Calculated properties

1. P4mm PbTiO3(100) on C2/m As2Te3(100): r2SCAN+rVV10 interface separation energy 0.29 J m⁻², closest atomic contact across the interface 2.99 Å, interfacial dipole shift 0.36 eV
2. I4/mmm WSi2(001) on P63mc ZnO(10-10): r2SCAN+rVV10 with HSE06 band edges (remark: this method failed a lab check: a barrier's change between two metals on one substrate) electron Schottky barrier -0.19 eV, hole Schottky barrier 2.72 eV
3. largely disordered YZr on amorphous Al2O3 with 2 O/nm² between them: r2SCAN with HSE06 band edges (remark: a learned potential made the glass; doubtful) hole Schottky barrier 5.077 eV
4. NbCr2/AlN(000-1): r²SCAN interfacial energy 2.67 J m⁻²
5. TiB2 on AlGaAs2(001): r²SCAN interfacial energy 2.25 J m⁻²
6. F-43m GaSb(111)A on R-3 MgTiO3(0001): r2SCAN+rVV10 with HSE06 band edges valence band discontinuity ΔE_v (positive if higher in GaSb) 4.51 eV, conduction band discontinuity ΔE_c (positive if higher in GaSb) -0.14 eV
7. InGaSb2(100) [P-4m2] [zincblende (110)] with a CoSi(110) [P213] overlayer: r2SCAN+rVV10 closest atomic contact across the interface 2.55 Å, interfacial dipole shift 0.92 eV
8. Ta2O5(100) [C2/c] on top of MgAl2O4(111) [Fd-3m]: r2SCAN+rVV10 with HSE06 band edges valence band discontinuity ΔE_v (positive if higher in Ta2O5) -1.02 eV, conduction band discontinuity ΔE_c (positive if higher in Ta2O5) -3.61 eV
9. a-SiO2/largely crystalline HfO2 stack with a dipole layer of 50% Gd/50% La oxide, 10.9×10¹⁴ cations cm⁻²: r²SCAN (remark: a learned potential made the glass; this method failed its lab check) ΔV_T -0.717 V, change in thickness on adding the layer 4.219 Å, energy per cation relative to the crystalline oxide -0.262 eV
10. PbTiO3(100) [P4mm] with a DyCl3(010) [Cmcm] overlayer: r2SCAN+rVV10 interface separation energy 0.36 J m⁻², closest atomic contact across the interface 3.03 Å, interfacial dipole shift -0.41 eV
11. YPt3/GaN(0001): r2SCAN with HSE06 band edges (remark: this method failed its lab check) electron Schottky barrier 1.32 eV, hole Schottky barrier 1.84 eV
12. a-HfSiO4 with a Tc3Zr metal gate: r2SCAN with HSE06 band edges (remark: a learned potential made the glass; doubtful) hole Schottky barrier 4.544 eV